monoclinic Bi2SSeTe (P21/m)
functional: DFT (LDA)
remark: doubtful: it includes the strain energy of another functional's geometry
energy difference ΔE with respect to the R3m arrangement having 100% dissimilar-atom pairs: 4.752 meV/atom